Calculated properties

Pt-Cu-Al compound Pt2CuAl (I4/mmm, no. 139); MACE-MPA-0 (machine-learned potential); elastic constant C44 84.07 GPa; Poisson's ratio (Hill average) 0.345; longitudinal speed of sound in a polycrystal 4.501 km/s; transverse speed of sound in a polycrystal 2.189 km/s; elastic Debye temperature 303.2 K
Cu-Al compound Cu11Al (P-62m, no. 189); EAM (force field); elastic constant C44 41.21 GPa; Poisson's ratio (Hill average) 0.352; longitudinal speed of sound in a polycrystal 4.807 km/s; transverse speed of sound in a polycrystal 2.297 km/s; elastic Debye temperature 338.3 K
Co3Ni (I4/mmm); EAM (force field); elastic constant C44 105.5 GPa; Poisson's ratio (Hill average) 0.333; longitudinal speed of sound in a polycrystal 5.493 km/s; transverse speed of sound in a polycrystal 2.749 km/s; elastic Debye temperature 411.5 K
Zn4SSe2Te (R3m); Stillinger-Weber (force field); elastic constant C44 30.58 GPa; Poisson's ratio (Hill average) 0.320; longitudinal speed of sound in a polycrystal 5.185 km/s; transverse speed of sound in a polycrystal 2.668 km/s; elastic Debye temperature 309.7 K
Tl2GeF6 (Fm-3m); DFT (PBEsol); elastic constant C44 6.62 GPa; Poisson's ratio (Hill average) 0.368; longitudinal speed of sound in a polycrystal 2.213 km/s; transverse speed of sound in a polycrystal 1.011 km/s; elastic Debye temperature 131.8 K
SrBiO3 (strontium bismuth oxide) (R3, no. 146); r2SCAN meta-GGA; elastic constant C44 41.18 GPa; Poisson's ratio (Hill average) 0.329; longitudinal speed of sound in a polycrystal 4.566 km/s; transverse speed of sound in a polycrystal 2.304 km/s; elastic Debye temperature 301.9 K
La-Ni-Cu compound LaNiCu2 (R3m, no. 160); PET-OMat-S (machine-learned potential); elastic constant C44 16.59 GPa; Poisson's ratio (Hill average) 0.352; longitudinal speed of sound in a polycrystal 3.908 km/s; transverse speed of sound in a polycrystal 1.866 km/s; elastic Debye temperature 237.7 K
ordered Ba0.5Ca0.5F (R-3m, no. 166); DFT (PBEsol); elastic constant C44 19.61 GPa; Poisson's ratio (Hill average) 0.310; longitudinal speed of sound in a polycrystal 4.301 km/s; transverse speed of sound in a polycrystal 2.257 km/s; elastic Debye temperature 255.1 K
Ba2AuP (barium gold phosphide) (I4/mmm, no. 139); DFT (PBEsol); elastic constant C44 22.24 GPa; Poisson's ratio (Hill average) 0.259; longitudinal speed of sound in a polycrystal 3.273 km/s; transverse speed of sound in a polycrystal 1.866 km/s; elastic Debye temperature 201.2 K
Ag5Cu3 (I4mm); MACE-MPA-0 (machine-learned potential); elastic constant C44 47.74 GPa; Poisson's ratio (Hill average) 0.358; longitudinal speed of sound in a polycrystal 3.741 km/s; transverse speed of sound in a polycrystal 1.761 km/s; elastic Debye temperature 234.9 K
Hf-Ag-Cu compound HfAgCu (P4/mmm, no. 123); MACE-MPA-0 (machine-learned potential); elastic constant C44 48.58 GPa; Poisson's ratio (Hill average) 0.373
CaCuAs (P-62m); DFT (PBEsol); elastic constant C44 57.35 GPa; Poisson's ratio (Hill average) 0.247; longitudinal speed of sound in a polycrystal 5.027 km/s; transverse speed of sound in a polycrystal 2.914 km/s; elastic Debye temperature 366.2 K